Calculated properties

Formula & Symmetry & System & expt. & Method & Remark & Result \\
\hline
alpha-CsSb(101) slab & - & - & - & r²SCAN & - & IP 2.1 eV \\
ordered CuBSe0.5S1.5 & C2 & - & - & r²SCAN & - & mean atomic volume 15 Å³ per atom \\
MnCaGe & Pnma & - & - & r²SCAN & - & ΔHf -0.6 eV/atom \\
AlCu2Te2I & I-4m2 & - & - & r²SCAN & - & total magnetic moment per atom 0.0 μ_B/atom \\
Be2ZnSe3 & P3m1 & temperature: 300, grain: 20 & - & Boltzmann equation in r²SCAN+rVV10 & - & average κL at 300 K (BTE, r2SCAN) 24.77 W m-1 K-1; lowest directional κL at 300 K (r2SCAN, phonon BTE) 16.92 W m-1 K-1; anisotropy factor κ_lat(max)/κ_lat(min) at T = 300 K from the BTE with the r2SCAN meta-GGA 1.70; mean fractional phonon linewidth at T = 300 K from r²SCAN Boltzmann transport calculations 0.54 %; wave-like tunneling fraction of the lattice thermal conductivity at 300 K from the Boltzmann transport equation with r2SCAN 0.37 %; r²SCAN+rVV10 κl,avg at T = 300 K and grain size d = 20 nm 5.4 W m-1 K-1 \\
SnFeCuLiS4 & Pc & - & - & r²SCAN & - & mean atomic volume 21 Å³ per atom \\
ZnSiO3 & Pbca & - & - & G0W0 with spin-orbit coupling & - & computed bandgap 6.7 eV \\
WHfCs2B2O9 & P212121 & - & - & r²SCAN & without LO-TO splitting & top zone-centre optical mode 1459 1/cm \\
Ti3O5 & C2/m & - & - & r²SCAN & - & bulk modulus B0 193 GPa \\
Zr6Hf2C3 & R-3m & - & - & r²SCAN, from the Fermi surface & - & average Drude plasma frequency 2.99 eV \\
Al4CON2 & I-42m & - & - & r²SCAN & - & computed bandgap 2.5 eV \\
AlMgCaSiP & P3m1 & - & - & r²SCAN & - & ΔHf -0.7 eV/atom \\
Ti5O9 & P-1 & - & - & r²SCANh & - & computed bandgap 0.9 eV \\
InAl4As5 & C2221 & - & - & r²SCAN+rVV10 & - & bulk modulus B0 74 GPa \\
CuRbCs2SiTe4 & Cm & - & - & r²SCAN & - & ΔHf -0.8 eV/atom \\
Al3Fe2Te2 & P2/m & - & - & r²SCAN & - & shear modulus μ 20 GPa; Young modulus 49 GPa \\
chalcopyrite ZnSiAs2 & I-42d & - & - & G0W0 from r²SCAN, with spin-orbit coupling where it matters, averaged at 300 K, over all directions & - & G₀W₀ mean hole effective mass mh* 0.36 m0 \\
MgCa2Te3(01-15) slab & R-3m & - & - & r²SCAN+rVV10 & - & IP 5.1 eV \\
In4TeSe2 & Pnnm & - & - & HSE & - & computed bandgap 0.1 eV \\
delta-GaSe & P63mc & - & GaSe (phase not stated): electronic permittivity 7 (single crystal, optical dielectric constant) & r²SCAN & - & electronic contribution to the dielectric constant from r2SCAN 6.82 \\
Mg2B2O5 & P-1 & temperature: 300 & - & r²SCAN & - & r2SCAN BTE lattice thermal conductivity along c at 300 K 9.73 W m-1 K-1 \\
ThB2C & Cmmm & spin-orbit: if heavy & - & the Boltzmann equation for a metal (r²SCAN, scaled by Ziman's formula, with PBEsol's spin-orbit correction) & - & electrical resistivity due to phonon scattering at 77 K in the Ziman approximation, using r2SCAN with any correction for spin-orbit interaction 1.18 μΩ-cm \\
InRbBr2 & Pnma & - & - & r²SCAN with independent particles and HSE06's gap & - & difference in optical absorption threshold between polarizations 2.70 eV; ion-clamped dielectric constant within the independent-particle approximation (IPA) 5.15; photovoltaic efficiency limit for an absorber thickness of 500 nm 28.2 % \\
PtGeS & Pmn21 & - & - & r²SCAN+rVV10 & - & total magnetic moment per atom 0.0 μ_B/atom \\
LiIn2AsSe2 & I-4m2 & carriers: holes, per-atom: 0.05 & - & r²SCAN & - & r2SCAN-calculated critical temperature for superconductivity at a hole doping level of 0.05 per atom 0.3 K; superconducting critical temperature Tc at a hole doping of 0.05 per atom (anisotropic theory, r2SCAN) 0.3 K; EPC constant λ at a p-type doping level of 0.05 holes/atom (r2SCAN) 0.40; r2SCAN ωln for hole doping of 0.05 per atom 8.9 meV \\
Be2PdO3 & P42/mmc & temperature: 300 & - & r²SCAN & - & lattice thermal conductivity along the most conductive direction at 300 K (BTE, r2SCAN) 103.62 W m-1 K-1; directionally averaged lattice thermal conductivity κl at 300 K for a monoisotopic composition (Peierls–Boltzmann equation, r2SCAN) 87.69 W m-1 K-1; four-phonon scattering fraction for heat-carrying modes at 300 K from the Boltzmann transport equation with r2SCAN 2.9 %; cutoff MFP giving half of the total lattice thermal conductivity at 300 K by the BTE with the r2SCAN meta-GGA 70.4 nm; r2SCAN phonon thermal conductivity in the a direction at 300 K from Boltzmann transport theory 103.62 W m-1 K-1; lattice thermal cond. κ_latt ∥ b (T = 300 K, r2SCAN, Boltzmann eq.) 103.62 W m-1 K-1 \\
W6VO12 & R-3 & - & - & r²SCAN & - & ΔHf -2.0 eV/atom \\
In3O6B & P63/m & temperature: 300, carriers: electrons, doping: 19 & - & r²SCAN & - & n-type power factor anisotropy at 300 K (AMSET, best-axis peak over worst-axis value at the same doping) 1.0; peak n-type ZT at 300 K with an assumed lattice thermal conductivity 0.08; deformation potential constant E1 for electrons 6.9 eV; electronic relative permittivity εel provided to AMSET 3.7; relative permittivity εr (static, AMSET input) 10.8; effective polar optical phonon energy ħω_po 48 meV \\
C10H17(111) slab & P-1 & - & - & r²SCAN+rVV10 & - & IP 5.0 eV \\
Cs5SiBiAs2 & P21/m & - & - & r²SCAN & - & mean atomic volume 44 Å³ per atom \\
In5ZnO8 & F-43m & - & - & r²SCAN+rVV10 & - & lowest plasma energy Ep over electric-field directions 3.07 eV; median-to-maximum ratio of the plasma frequencies along the three principal axes 1; solar-weighted absorptance of a planar surface 68 %; light transmittance τv of a layer of thickness 200 nm under daylight illumination 64 %; plasmonic quality factor −ε1/ε2 at 555 nm 0.00; reflectance at 555 nm 2 % \\
MoS2 & P63/mmc & carriers: holes & - & a model fitted to full electron-phonon transport (PBEsol, on bands fitted to HSE06's) & - & peak directionally averaged thermoelectric power factor for holes, predicted by a model fit to full matrix elements 25 μW/(cm K²) \\